{"compound": "Cs2PbCl2At2", "space_group": "#139", "system": "uniaxial strain ε = -1% along [110]", "method": "B3LYP", "theoretical lowest direct band-gap energy E_dir [eV]": 3.485}
{"compound": "ZrHfAlC", "space_group": "#164", "method": "LDA", "formation energy from the elements [eV atom⁻¹]": -0.73}
{"compound": "NaLiO2", "space_group": "P63/mmc", "method": "SevenNet-0 (machine-learned potential)", "lowest zone-centre optic mode frequency (negative when imaginary) [1/cm]": 93.36}
{"compound": "ZnPbSn2P3Sb", "space_group": "#1", "system": "biaxial ε_∥ = +0.5%, (100) plane", "method": "r²SCAN", "theoretical E_g [eV]": 0.18}
{"compound": "Sr3Ca3Ga4As8", "space_group": "#5", "method": "rev-vdW-DF2", "formation energy from the elements [eV atom⁻¹]": -0.87}
{"compound": "Mn3Pt2", "space_group": "#123", "method": "PBEsol", "remark": "not the ground state; doubtful", "D(E) averaged from about 0.2 eV below to about 0.2 eV above E_F [states/eV per atom]": 0.808, "spin polarization near the Fermi level [%]": 15.95, "polycrystalline shear modulus in the Voigt-Reuss-Hill approximation [GPa]": 76.97, "Young's modulus (Voigt–Reuss–Hill average) [GPa]": 200.9, "elastic stiffness c11 [GPa]": 283.5, "elastic stiffness c12 [GPa]": 59.12}
{"compound": "YScCTe", "space_group": "#164", "method": "AM05", "atomic volume [Å^3/atom]": 19.6}
{"compound": "Mg3Zn3S2Te2Se2", "space_group": "Cm", "method": "PBEsol", "transverse elastic wave velocity in the polycrystal [km s⁻¹]": 2.155, "Debye temperature from elastic constants [K]": 246.4}
{"compound": "ScGeTe3", "space_group": "#162", "system": "lattice parameters set to ScSiTe3 values", "method": "r²SCAN+D3(BJ)", "mean nearest-neighbour distance [Å]": 2.609, "⟨d⟩ from the Ge site to its 4 NNs [Å]": 2.524}
{"compound": "HfCoNiSi3", "space_group": "#160", "system": "P = 6 GPa", "method": "HSE06", "atomic volume [Å^3/atom]": 13.9}
{"compound": "ThCr2Si2-type SmIr2Si2", "method": "HSE06", "magnetic moment per atom [μB per atom]": 1.19}
{"compound": "In4LaY", "space_group": "#216", "method": "PBEsol", "intrinsic resistivity at 300 K [micro-ohm cm]": 49.4}